Calculations on a Ga atom (bonded to 4 O; to 5 O without the defect; 3.01 Å from the defect) at an O vacancy holding one H (charge +1; as H on metal; the missing O was bonded to 1 Ga and 3 Zn; nearest metals Zn at 1.8 Å, Zn at 1.9 Å, Zn at 2.6 Å, Ga at 3.0 Å and In at 3.4 Å) in non-crystalline InGaZnO$_{4}$ with HSE06 on r2SCAN geometries (remark: such values missed their lab check; a learned potential made the glass) yield a quadrupole coupling C_Q of ⁷¹Ga of -23.9 MHz.